First-principles data

With LDA, we obtain for the (001) surface of Ag1 Cu1 F4 (P2_1/c, monoclinic) (d_slab = 5.3 Å) an ionization energy of 6.9 eV.
With LDA, we obtain for the (11-20) surface of ordered PbTe0.5S0.5 (R-3m, rhombohedral) (d_slab = 4.4 Å) an ionization energy of 5.0 eV.
Calculations on ordered Pd2Ge0.5Si0.5 (C2/m, monoclinic) with PBE yield a theoretical VBM–CBM gap of 0.0 eV.
Calculations on Zn2SnSiN4 (Pc) with PET-MAD-S 1.6 (machine-learned potential) yield a V/N of 12 Å³ per atom.
With r²SCAN, we obtain for a neutral vacant In site (next to 1 As and 3 Sb) in As2 B1 In4 Sb3 (Cm, monoclinic) (30-atom supercell, elemental reference states) (remark: doubtful: it includes the strain energy of another functional's geometry) a formation enthalpy of 1.4 eV.
With PBEsol, we obtain for F substituting for H (next to 2 Ga, 2 H and 1 Zr) in ZrGaH3 (C2/c) (1 in 18) (remark: doubtful) a length of lattice vector b of 10.72 Å.
With LAK, we obtain for a neutral vacant Cs site in Cs2 F6 Nb1 (P-3m1, trigonal) (27-atom supercell, elemental reference states) (remark: doubtful: it includes the strain energy of another functional's geometry) a formation enthalpy of 2.2 eV.
Calculations on the (100) surface of Ge1 O4 Zr1 (Cmmm, orthorhombic) (d_slab = 9.8 Å) with r²SCAN yield a mean nearest-neighbor separation of 1.905 Å, a distance between the top and bottom atomic planes of the slab of 9.157 Å and a shortest interatomic distance of 1.792 Å.